Simulation summary

Q: What does r2SCAN give for a Ge dangling bond (backed by two Si and one Ge) with added H near the interface of SiO2 on relaxed Si0.25Ge0.75(001) (0.9 Å deep in Si0.25Ge0.75, measured from interface 1) (remark: one site in one model; shallow levels aren't counted; a lower structure may be missing)?
A: The thermodynamically stable charge state for all Fermi levels in the Si0.25Ge0.75 gap is 0.00 e.